r2SCAN+rVV10 predicts that a free-standing (011) slab of monoclinic (P21/c) Hf0.5Zr0.5O2 with 8 cation layers (Hf and Zr in alternate planes, with 1 NH3 taken up on each face per 38 Å² cell) (remark: not checked against measurements; sensitive to the arrangement of H; the k-mesh can miss a band edge) has an IP (surface with the higher vacuum level) of 5.99 eV, an ionisation potential referenced to the lower of the two faces' vacuum levels of 5.96 eV, an E_vac − E_CBM at the surface with the higher vacuum level of 1.78 eV, an electron affinity of the surface with the lower vacuum level of 1.74 eV and a computed band gap (counting any surface states) of 4.21 eV. one-shot HSE06 on r2SCAN+rVV10 orbitals and geometries predicts that a freestanding (111) film of orthorhombic TiO2 (brookite, space group Pbca) with a thickness of 4 cation layers (indexed on a 9.2 × 5.4 × 5.1 Å cell, with 4 HF taken up on each face per 74 Å² cell) (remark: this method missed its lab check; sensitive to the arrangement of H; the k-mesh can miss a band edge) has an ionization energy from the bulk VBM averaged over both surfaces of 8.78 eV.